ScRu4Ga3 in Pmmm; r²SCAN; shortest Ru–Ga bond length: 2.54 angstrom; shortest Sc–Ru bond length: 2.63 angstrom
HfCl2F2 in P2/c; r²SCAN; r2SCAN E_g w/o SOC: 5.05 eV
CrTiVO6 in P4_2nm; r²SCAN+U shifted to the HSE06 gap; calculated absorption edge offset above E_g: 0.15 eV; direct absorption onset at α = 10 μm⁻¹: 2.16 eV; α at 589 nm (direct transitions only): 8.2 per μm; ideal solar conversion efficiency of a 0.5 micron thick PV cell without phonon-assisted absorption: 21.8 %
Ta2CTe2 in R-3m; HSE06; calculated band gap with SOC: 0.00 eV
NaLa2USe6 in R3; r²SCAN+rVV10; avg. Bader charge (Na): 0.85 e; avg. Bader charge (La): 1.89 e; avg. Bader charge (U): 2.02 e; avg. Bader charge (Se): -1.11 e
TiPd6Zn5 in P2/m; r²SCAN; rigidity modulus: 58.6 GPa; Young's modulus of elasticity: 157 GPa; Poisson's ratio: 0.34; volumetric mass density: 9.89 g/cm³; bulk modulus under hydrostatic loading: 163 GPa; Ranganathan–Ostoja-Starzewski anisotropy index: 1.3
Fe3Ir in Fm-3m; r²SCAN; rigidity modulus: 94.1 GPa; Young's modulus of elasticity: 247 GPa; Poisson's ratio: 0.31; volumetric mass density: 11.7 g/cm³; bulk modulus under hydrostatic loading: 222 GPa; Ranganathan–Ostoja-Starzewski anisotropy index: 0.37
Sr(ClO2)2 in Ccce; r²SCAN+rVV10 shifted to the HSE06 gap; direct absorption onset at α = 1 μm⁻¹: 4.97 eV; calculated absorption edge offset above E_g: 0.92 eV; direct absorption onset at α = 10 μm⁻¹: 5.70 eV; α at 589 nm (direct transitions only): 0.00 per μm; ideal solar conversion efficiency of a 0.5 micron thick PV cell without phonon-assisted absorption: 0.0 %
Y5AgGa2 in I4/mcm; r²SCAN; interband ε_2 at 0.5 eV: 82; interband ε_2 at 0.75 eV: 46; interband ε_2 at 1 eV: 36; interband ε_2 at 1.25 eV: 30; interband ε_2 at 1.5 eV: 27; interband ε_2 at 2 eV: 10
MnAu3In in P21/m; r²SCAN; total magnetic moment per atom: 0.00 μ_B/atom
Mg2Ni3Ga in P6_3/mmc; r²SCAN; partial DOS of Ni 3d states at E_F per eV and Ni atom: 0.52; partial DOS of Ga 4s states at E_F per eV and Ga atom: 0.12; partial DOS of Ga 4p states at E_F per eV and Ga atom: 0.36
Sr2MgGa3Ge4 in P-4m2; r²SCAN; elastic constant C11: 78.1 GPa; elastic constant C12: 59.4 GPa; elastic constant C13: 35.0 GPa; elastic constant C33: 89.4 GPa; elastic constant C44: 35.3 GPa; elastic constant C66: 15.0 GPa